Computed values

At the vdW-DF-cx level, MoN [Cmcm] shows an electronic density of states near the Fermi level (within about 0.4 eV) of 0.407 states/eV per atom. At the DFT-r2SCAN level, BaLaGeSn [Amm2] shows an electronic density of states near the Fermi level (within about 0.4 eV) of 0.742 states/eV per atom. At the DFT-r2SCAN level, a P(N) center in H₆AsNO₄ [I4̄2d] (1 in every 4 substituted) shows a lattice parameter a of 7.770 angstrom, a unit cell dimension c of 7.904 angstrom, a mean dopant-site bond length (CN = 4) of 1.407 angstrom and a change in average atomic volume of 6.403 %. At the DFT-r2SCAN level, AcHO₂(100) surface [P2₁/m] (17.3 Å slab) shows an EA of 1.1 eV. At the DFT (LDA) level, Mo substituting for Ti (site 1 of 3) in Ti5Si [Cmmm] (1 in 30) (remark: doubtful: it includes the strain energy of another functional's geometry) shows a substitution energy of 0.1 eV. According to DFT-r2SCAN, Hf5TiC6 [P4/mmm] has an electronic density of states near the Fermi level (within about 0.4 eV) of 0.129 states/eV per atom. At the DFT-r2SCAN level, PtPdCo₃Fe₂ [Cm] (remark: doubtful: it includes the strain energy of another functional's geometry) shows an energy relative to the composition-weighted average of Fe₂Co₃Pt₂ and Fe₂Co₃Pd₂ in their C2/m forms of -2.458 meV/atom. At the r²SCAN-L level, a V(Mo)× center in NiMo₂Ti₃ [P4/mmm] (relative to the pure elements, supercell of 24 atoms) (remark: doubtful: it includes the strain energy of another functional's geometry) shows a defect formation energy of 1.8 eV. At the DFT (LDA) level, an atomically thin sheet of VTeSe₄ [P1̄] (layer count 2) shows an electronic density of states near the Fermi level (within about 0.2 eV) of 0.335 states/eV per atom. According to DFT-r2SCAN, a Li(V) center in zircon VLuO₄ (1 in every 6 substituted) has a net magnetic moment of the simulation cell (spin only) of 4 μB and a maximum spin magnetic moment on a single atom of 0.781 μB. At the DFT-r2SCAN level, a Sb(Ge) center in PbLi₂GeCl₆ [R3] (1 in every 4 substituted) shows a net magnetic moment of the simulation cell (spin only) of 1 μB and a maximum spin magnetic moment on a single atom of 0.400 μB. According to DFT (LDA), Al₈CuWTi₂ [Amm2] has an electronic density of states near the Fermi level (within about 0.4 eV) of 0.454 states/eV per atom. According to DFT-r2SCAN, an In(Mg) center (site 2 of 4) in ordered Mg₀.₈₇₅Zn₀.₁₂₅O [R3̄m] (x_In = 4.76%) has a lattice parameter a of 3.004 angstrom, a unit cell dimension c of 58.83 angstrom, a mean dopant-site bond length (CN = 6) of 2.263 angstrom and a change in average atomic volume of 3.029 %. According to SG4, a vanadium-on-Nb substitution (site 2 of 2) in TiNb₂Ta₂C₅ [R3m] (1 in every 8 substituted) (remark: doubtful: it includes the strain energy of another functional's geometry) has a substitution energy of 0.6 eV. At the OFR2 level, a Pᵢ× center in HfNiP₂ [P4/nmm] (relative to the pure elements, supercell of 32 atoms) (remark: doubtful: it includes the strain energy of another functional's geometry) shows a defect formation energy of 4.1 eV. According to HISS, K3Pt2O4 [Cmcm] has an electronic density of states near the Fermi level (within about 0.4 eV) of 0.231 states/eV per atom. According to DFT-r2SCAN, Ir substituting for Sr (6-fold site) in Sr3SiO5 [P4/ncc] (1 in 12) (remark: doubtful: differences from other cells or methods may come from unequal k-meshes, smearings or other settings) has a maximum spin magnetic moment on a single atom of 0.625 μB. At the DFT-PBEsol level, a v(O)× center (site 12 of 12) in Nb₄VO₁₂ [P1] (periodic cell with 34 atoms) shows an average displacement of first-nearest-neighbor atoms away from the defect site of 0.251 angstrom and a displacement d_max of the most displaced host atom of 0.523 angstrom. According to HSE06+D3, an atomically thin sheet of SbSeCl [P6₃mc] (layer count 3) has a calculated minimum vertical band gap of 0.642 eV. At the DFT-PBEsol level, an Ir(Pd) center in PdBa₄P₂ [I4̄2d] (1 in every 4 substituted) shows a calculated widest gap in the density of states around EF of 0.410 eV and a calculated energy separation between the highest filled and lowest empty states of 0.000 eV. According to r²SCAN+D3(BJ), the (101̄0) facet of calcium-intercalated graphite (CaC₆) (6.2 Å slab) has a work function φ of 3.2 eV. At the DFT-HSE06 level, a Ta(Zn) center in 2H-ZnSe (1 in every 24 substituted) shows a net magnetic moment of the simulation cell (spin only) of 3 μB and a maximum spin magnetic moment on a single atom of 1.376 μB. According to r²SCAN+D3(BJ), a neutral Hf vacancy in HfZrS2Se2 [P21/m] (24-atom cell, from the pure elements) has a defect formation energy of 6.8 eV. According to MACE-MPA-0 (machine-learned potential), WV₂Si₆ [C222] has a lowest optical phonon frequency at Γ (imaginary shown as negative) of 160.1 cm-1. At the r²SCAN+rVV10 level, a V(Ga)× center (next to 2 As and 2 P) in Ga₂In₅P₆As [P1] (periodic cell with 28 atoms) shows a calculated energy separation between the highest filled and lowest empty states of 0.000 eV. According to MGGAC, MgC₂(110) surface [P4₂/mnm] (13.9 Å slab) has a VBM depth below vacuum of 6.9 eV. At the LDA+U level, an atomically thin sheet of MnAs₂F₁₂ [P1̄] (layer count 2) shows a maximum spin magnetic moment on a single atom of 4.630 μB. According to DFT-r2SCAN, a W(Rh)× center (site 2 of 2) in ordered W₀.₅Mo₀.₅Rh [Pmm2] (relative to the pure elements, supercell of 32 atoms) has a defect formation energy of 1.7 eV. At the BEEF-vdW level, a Ta(Se)× center (3-fold site) in SnTa₂Se₄ [Cm] (periodic cell with 35 atoms) shows an electronic density of states near the Fermi level (within about 0.4 eV) of 0.333 states/eV per atom. At the HSEsol level, K4In3GaS8 [P1] (remark: doubtful: it includes the strain energy of another functional's geometry) shows an energy relative to the composition-weighted average of KInS₂ and KGaS₂ in their Pna21 forms of 1.547 meV/atom. At the DFT-HSE06 level, a Nb(Ta)× center (next to 12 Co, 3 Ta and 1 W) in Co₈WNbTa₂ [P3m1] (relative to the pure elements, supercell of 36 atoms) (remark: doubtful: it includes the strain energy of another functional's geometry) shows a defect formation energy of -0.1 eV. According to DFT (LDA), AlPdBaSi₂(100) surface [I4̄m2] (8.6 Å slab) has a work function φ of 3.4 eV.